Calculations on nitrogen vacancy near the a-Al$_{2}$O$_{3}$/a-Si$_{3}$N$_{4}$ interface (0.2 Å into the amorphous Si3N4 from interface 2, at a site bonded to 2 Al + 2 Si) with HISS (remark: one site in one model; a metastable level in HSE06; the defect moves or rebonds away from this site; includes a wider rearrangement of the stack; not converged with the cell's size; the same calculation in HSE06 missed its lab check) yield a (+3/+2) charge transition level above the a-Si$_{3}$N$_{4}$ VBM of 3.50 eV. Calculations on substitutional P at a Si dangling-bond site back-bonded to three N atoms near the SiO$_{2}$/Si$_{3}$N$_{4}$ interface (6.8 Å into the amorphous Si3N4 from interface 1) with r2SCAN (remark: one site in one model; the glass itself may hold the carrier; the same calculation in HSE06 missed its lab check) yield a (+2/0) charge transition level above the a-Si$_{3}$N$_{4}$ VBM of 0.97 eV and a (0/-2) charge transition level above the a-Si$_{3}$N$_{4}$ VBM of 2.62 eV.